First-principles data

the aqueous cleavage of the Si-O bond of Si(OSiH3)F2-OSiH3 (a cluster model of SiO2) by HF2⁻, 1 further explicit water, etchant at 1 mol/L, associative path by ωB97M-V/C-PCM//B3LYP-D4 (remark: this method missed its lab check; with so few waters the separated reactants lie too high, so the etchant seems too reactive) -> G_rel of the product complex (25 °C, reference: infinitely separated reactants) -8.4 kJ mol⁻¹
aqueous-phase hydrolysis of the Ga-As linkage by H3O⁺ in the Ga(OH)2(H2O)-AsH2 cluster representing GaAs, 1 further explicit water, etchant at 1 mol/L, hydrolysis by ωB97M-V/C-PCM//B3LYP-D4 (remark: this method missed its lab check; includes the metal's uptake of water; the metal may hold too few waters; with so few waters the separated reactants lie too high, so the etchant seems too reactive) -> G_rel of the product complex (25 °C, reference: infinitely separated reactants) -5.1 kJ mol⁻¹
aqueous Si–O scission in a Si(OSiH3)3-OH cluster used to model SiO2 (H2O as the attacking species, F⁻ as the assisting anion), 3 further explicit waters, etchant at 1 mol/L, associative path by r²SCAN-D4/SMD//B3LYP-D4 (remark: this method missed its lab check) -> G_rel of the product complex (25 °C, reference: infinitely separated reactants) 15.2 kJ mol⁻¹
splitting of the germanium model compound Ge(GeH3)(OH)2-GeH3 at the Ge-Ge bond by the HF2⁻ anion in water, 1 further explicit water, etchant at 1 mol/L, associative path by r²SCAN-D4/SMD//B3LYP-D4 (remark: this method missed its lab check; with so few waters the separated reactants lie too high, so the etchant seems too reactive) -> G_rel of the product complex (25 °C, reference: infinitely separated reactants) -12.6 kJ mol⁻¹
H3PO4-mediated Ge–O cleavage of Ge(OH)3-OSiH3 in water (cluster model for the oxide of SiGe), 1 further explicit water, etchant at 1 mol/L, associative path by PBE0-D3(BJ)/SMD//B3LYP-D4 (remark: this method missed its lab check) -> G_rel of the product complex (25 °C, reference: infinitely separated reactants) 9.3 kJ mol⁻¹